Computed values

BiAlO3 (P21) was studied in DFT-r2SCAN, where its crystallographic density Dx equals 6.40 g/cm^3, its decomposition energy (negative if stable) equals 82 meV atom⁻¹ and its cohesive energy (E_coh) equals 5.10 eV/atom. Experimentally, BiAlO3 (perovskite, R3c) has a density of 8.201 g/cm³ (from unit-cell volume).
Ba2SrNb2As4 (Pmn21, No. 31) was studied in DFT-r2SCAN, where its crystallographic density Dx equals 5.44 g/cm^3, its cohesive energy (E_coh) equals 4.37 eV/atom and its N(EF) equals 0.544 per eV per atom.
Within DFT-PBEsol, Y4InN5 (I4/m, No. 87) is found to have a crystallographic density Dx of 6.40 g/cm^3 and a decomposition energy (negative if stable) of 48 meV atom⁻¹.
Y3WN5 (P21/m, No. 11) was studied in DFT-r2SCAN, where its crystallographic density Dx equals 6.41 g/cm^3, its decomposition energy (negative if stable) equals 7 meV atom⁻¹ and its cohesive energy (E_coh) equals 6.46 eV/atom.
Ti2RuO (C2/m) was studied in DFT-r2SCAN, where its crystallographic density Dx equals 7.02 g/cm^3, its decomposition energy (negative if stable) equals 86 meV atom⁻¹, its cohesive energy (E_coh) equals 6.36 eV/atom and its N(EF) equals 0.28 per eV per atom.
Within r²SCAN+rVV10, Y2FeS5 (P21, No. 4) is found to have a crystallographic density Dx of 4.31 g/cm^3 and a N(EF) of 0.09 per eV per atom.
Within DFT-r2SCAN, La2FeTiSiN3 (P21/m, No. 11) is found to have a crystallographic density Dx of 5.93 g/cm^3, a decomposition energy (negative if stable) of 48 meV atom⁻¹, a cohesive energy (E_coh) of 5.87 eV/atom and a N(EF) of 0.20 per eV per atom.
Within DFT-r2SCAN, ReMnGe2 (P21/m) is found to have a crystallographic density Dx of 10.39 g/cm^3, a decomposition energy (negative if stable) of 68 meV atom⁻¹, a cohesive energy (E_coh) of 4.64 eV/atom and a N(EF) of 0.38 per eV per atom.
Within DFT-r2SCAN, BaWCu2 (R-3m, No. 166) is found to have a crystallographic density Dx of 7.68 g/cm^3, a decomposition energy (negative if stable) of 381 meV atom⁻¹, a cohesive energy (E_coh) of 4.09 eV/atom and a N(EF) of 0.67 per eV per atom.
Within DFT-PBEsol, VCo3Pd2 (C2/m, No. 12) is found to have a crystallographic density Dx of 9.94 g/cm^3, a decomposition energy (negative if stable) of 136 meV atom⁻¹ and a N(EF) of 0.92 per eV per atom.
Within r²SCAN+U, Fe3GaO6 (R-3) is found to have a crystallographic density Dx of 5.51 g/cm^3 and a decomposition energy (negative if stable) of 18 meV atom⁻¹.
Ni2Ir2S5 (C2/c) was studied in r²SCAN+rVV10, where its crystallographic density Dx equals 7.71 g/cm^3, its decomposition energy (negative if stable) equals 153 meV atom⁻¹, its cohesive energy (E_coh) equals 4.85 eV/atom and its N(EF) equals 0.60 per eV per atom.